monoclinic Li3Sc(BO3)2 in P21/c, no. 14 (element: Li) was studied in SCAN (remark: in a cell of 24 atoms), where its effective volume of the most weakly bound Li atom equals -2.7 Å³.

Within r2SCAN, ScHf6N in C2/c is found to have a ρ of 11.64 g/cm³, an energy above the convex hull of competing phases of 35 meV atom⁻¹, a cohesive energy Ec of 6.39 eV/atom and a total density of states (TDOS) at EF of 0.69 per eV per atom.

monoclinic barium lanthanum bismuth oxide Ba2LaBiO6 in C2/m, no. 12 was studied in HSE06, where its formation enthalpy equals -2.40 eV/atom.

The (013) facet of orthorhombic HfVW intermetallic in Imma, no. 74 was studied in r2SCAN, where its surface energy per unit area equals 2.71 J m-2.

Within r2SCAN, a Ni_i center in monoclinic magnesium silicide MgSi in P21/m, no. 11 is found to have an interstitial nickel binding energy of 0.47 eV, a V(host + one Ni atom) − V(host) of 10.0 Å³ and a Δμ_tot of the cell upon incorporation of a single Ni atom of 0.00 μ_B.

monoclinic barium strontium oxide Ba5SrO6 in C2/m, no. 12 was studied in r2SCAN, where its formation enthalpy equals -2.79 eV/atom.

A Na_i center in monoclinic barium orthotitanate in P21/c, no. 14 was studied in the study of a defect (r2SCAN, against HSE06's band edges, with one trapped carrier's self-interaction removed), where its defect formation energy for a midgap Fermi level, minimized over the allowed atomic chemical potentials equals -0.18 eV and its formation energy of the interstitial with the Fermi level at midgap, referenced to the pure element equals -0.18 eV.

Within r2SCAN, hexagonal yttrium nickel silicide Y2Ni12Si7 in P-6, no. 174 is found to have a ρ of 6.78 g/cm³, an energy above the convex hull of competing phases of 12 meV atom⁻¹, a cohesive energy Ec of 5.27 eV/atom and a total density of states (TDOS) at EF of 0.41 per eV per atom.

Ac2InTe in Fm-3m was studied in r2SCAN, where its formation enthalpy equals -0.88 eV/atom.

Within r2SCAN, rhombohedral rubidium manganese sulfide RbMn4S8 in R-3m, no. 166 is found to have a rigidity modulus of 13 GPa and a Young modulus of 33 GPa.

Within r2SCAN+rVV10, orthorhombic calcium orthogermanate in Pbam, no. 55 is found to have a calculated VBM–CBM gap of 3.45 eV.

Within r2SCAN, monoclinic Ge2AsS2 in C2/m, no. 12 is found to have a calculated VBM–CBM gap of 0.00 eV.

Within r2SCAN, a neutral V_O center in orthorhombic calcium gallium oxide Ca2Ga2O5 in Ima2, no. 46 (at the O-rich extreme) is found to have an E_form of 4.47 eV.

L12 Ni3Ge was studied in r2SCAN, where its magnetic moment equals 0.00 μ_B/atom.

Within HSE06, monoclinic Mg2TeO5 in C2/c, no. 15 is found to have a calculated direct band gap of 4.64 eV and a calculated band gap in the presence of spin-orbit coupling of 4.48 eV.

Within r2SCAN, averaged at 300 K, over all directions, ilmenite-type lithium metaarsenate in R-3, no. 148 is found to have an average hole effective mass of 5.00 mₑ.

monoclinic silver titanate in C2/m, no. 12 was studied in HSE06, where its calculated VBM–CBM gap equals 2.42 eV.

perovskite dysprosium chromite was studied in r2SCAN+U, where its formation enthalpy equals -3.26 eV/atom.

Within r2SCAN, the (114) facet of tetragonal Pd12ZnBi3 intermetallic in P4/mmm, no. 123 is found to have an adsorption energy E_ads of C at the r2SCAN level of 2.336 eV, a r2SCAN-calculated adsorption energy E_ads for CH3 of 0.78 eV and a r²SCAN adsorption energy difference ΔE_C − ΔE_CH3 of 1.56 eV.

Within r2SCAN+rVV10, orthorhombic calcium zirconium fluoride Ca5Zr3F22 in P21212, no. 18 is found to have an incompressibility of 96 GPa.

rhombohedral Zn2TeSe in R3m, no. 160 was studied in HSE06+D3, where its calculated direct band gap equals 1.58 eV, its calculated band gap in the presence of spin-orbit coupling equals 1.29 eV, its ρ equals 5.64 g/cm³ and its energy above the convex hull of competing phases equals 30 meV atom⁻¹. In the lab, ZnSe0.5Te0.5 (alloy, F-43m) shows a band gap of 2.12 eV and a band gap of 2.3 eV.

monoclinic Y2GaSn intermetallic in P21/m, no. 11 was studied in PBEsol, where its formation enthalpy equals -0.79 eV/atom.

Fe6GeSi in P4/mmm was studied in r2SCAN, where its average vacancy-set energy equals 0.74 eV.

Within PBEsol, orthorhombic barium rhodium germanide BaRh3Ge2 in Imma, no. 74 is found to have a magnetic moment of 0.00 μ_B/atom.

Within r2SCAN, a (30-1)-oriented monoclinic gallium titanium oxide Ga2Ti7O6 surface in C2/m, no. 12 is found to have a surface energy per unit area of 1.31 J m-2.

triclinic PbBi16O19(SO3)7 in P1, no. 1 was studied in HSE06, where its V/N equals 15.5 Å³/atom.

Within r2SCAN, orthorhombic sodium strontium tantalum oxide NaSrTa2O6 in Cmmm, no. 65 is found to have a calculated VBM–CBM gap of 0.00 eV.

PdZn3 in Pm-3m was studied in r2SCAN, where its incompressibility equals 132 GPa.

Within RPBE, the (0001) facet of hexagonal Ba2PtZn intermetallic in P63/mmc, no. 194 is found to have a N adsorption energy (RPBE) of -0.21 eV.

tetragonal LuAg16In7B8S32 in I-4, no. 82 was studied in HSE06, where its formation enthalpy equals -0.49 eV/atom.

orthorhombic CaSbS2Br in Pnma, no. 62 was studied in r2SCAN+U, scaled to measurement, where its Mn²⁺ luminescence energy from r2SCAN+U equals 1.68 eV.

monoclinic HgAu2GeSeS3 in Cm, no. 8 was studied in HSE06, where its calculated direct band gap equals 1.50 eV, its calculated band gap in the presence of spin-orbit coupling equals 1.30 eV, its ρ equals 6.85 g/cm³ and its energy above the convex hull of competing phases equals 121 meV atom⁻¹.